{"compound": "trigonal SnS₂ (0001)/hexagonal MoS₂ (0001) interface", "method": "r2SCAN+rVV10 with HSE06 band edges", "VBO (SnS₂ relative to MoS₂) [eV]": -1.62, "CBO (SnS₂ relative to MoS₂) [eV]": -0.780}
{"compound": "Fd-3m Si(110) on P63mc AlN(11-20)", "experimental value": "the interface of Si with AlN: valence band offset 2.8 eV (in size, film, XPS), conduction band offset 2.3 eV (AlN's edge is the higher, film, evaluated from XPS band alignment)", "method": "r2SCAN+rVV10 with HSE06 band edges", "VBO (Si relative to AlN) [eV]": 2.91, "CBO (Si relative to AlN) [eV]": -1.62}
{"compound": "I41/amd ScVO4(100) on P42/mnm SnO2(110)", "method": "r2SCAN+rVV10 with HSE06 band edges", "VBO (ScVO₄ relative to SnO₂) [eV]": -0.151, "CBO (ScVO₄ relative to SnO₂) [eV]": 1.14}
{"compound": "cubic NaBr (100)/wurtz-stannite AgCd₂GaS₄ (100) interface", "method": "r2SCAN+rVV10 with HSE06 band edges", "VBO (NaBr relative to AgCd₂GaS₄) [eV]": -1.34, "CBO (NaBr relative to AgCd₂GaS₄) [eV]": 1.77}
{"compound": "tetragonal ZrO₂ (100)/SiC (110) (F4̄3m) interface", "experimental value": "the interface of SiC with ZrO2: conduction band offset 1.6 eV (ZrO2's edge is the higher, film, SiC is 4H polytype)", "method": "r2SCAN+rVV10 with HSE06 band edges", "VBO (ZrO₂ relative to SiC) [eV]": -3.39, "CBO (ZrO₂ relative to SiC) [eV]": 0.0826}
{"compound": "fluorite CaF₂ (111)/α-Mg₃Sb₂ (0001) interface", "method": "r2SCAN+rVV10 with HSE06 band edges", "VBO (CaF₂ relative to Mg₃Sb₂) [eV]": -6.93, "CBO (CaF₂ relative to Mg₃Sb₂) [eV]": 2.05}
{"compound": "tetragonal WO₃ (001)/monoclinic BiO₂ (100) interface", "method": "r2SCAN+rVV10 with HSE06 band edges", "VBO (WO₃ relative to BiO₂) [eV]": -1.49, "CBO (WO₃ relative to BiO₂) [eV]": -2.13}
{"compound": "Fm-3m KF(100) on Pbca HfO2(010)", "method": "r2SCAN+rVV10 with HSE06 band edges", "VBO (KF relative to HfO₂) [eV]": -2.33, "CBO (KF relative to HfO₂) [eV]": 0.0654}
{"compound": "tetragonal LaOBr (001)/cubic Mg₃NF₃ (100) interface", "method": "r2SCAN+rVV10 with HSE06 band edges", "VBO (LaOBr relative to Mg₃NF₃) [eV]": -2.91, "CBO (LaOBr relative to Mg₃NF₃) [eV]": -3.36}
{"compound": "tetragonal Cu₂HgGeS₄ (001)/tetragonal Cu₂CdGeSe₄ (001) interface", "method": "r2SCAN+rVV10 with HSE06 band edges", "VBO (Cu₂HgGeS₄ relative to Cu₂CdGeSe₄) [eV]": -0.241, "CBO (Cu₂HgGeS₄ relative to Cu₂CdGeSe₄) [eV]": 0.0143}
{"compound": "I-42d AgInSe2(101) on I-42d CuBSe2(101)", "method": "r2SCAN+rVV10 with HSE06 band edges", "VBO (AgInSe₂ relative to CuBSe₂) [eV]": -0.287, "CBO (AgInSe₂ relative to CuBSe₂) [eV]": -1.75}
{"compound": "P4/nmm LiOH(001) on Pmc21 ScAlN2(010) [wurtzite (10-10)]", "method": "r2SCAN+rVV10 with HSE06 band edges", "VBO (LiOH relative to ScAlN₂) [eV]": -1.80, "CBO (LiOH relative to ScAlN₂) [eV]": 0.176}
{"compound": "cubic BaSnO₃ (110)/tetragonal CuInSe₂ (110) interface", "method": "r2SCAN+rVV10 with HSE06 band edges", "VBO (BaSnO₃ relative to CuInSe₂) [eV]": -2.50, "CBO (BaSnO₃ relative to CuInSe₂) [eV]": -0.662}
{"compound": "Fm-3m KF(100) on Pnma LaGaO3(100)", "method": "r2SCAN+rVV10 with HSE06 band edges", "VBO (KF relative to LaGaO₃) [eV]": -2.23, "CBO (KF relative to LaGaO₃) [eV]": 0.669}
{"compound": "cubic CaS (100)/α-GaGeTe (0001) interface", "method": "r2SCAN+rVV10 with HSE06 band edges", "VBO (CaS relative to GaGeTe) [eV]": -1.02, "CBO (CaS relative to GaGeTe) [eV]": 1.57}
{"compound": "tetragonal ZrO₂ (001)/trigonal Te (101̄0) interface, fit 2", "method": "r2SCAN+rVV10 with HSE06 band edges", "VBO (ZrO₂ relative to Te) [eV]": -3.79, "CBO (ZrO₂ relative to Te) [eV]": 1.49}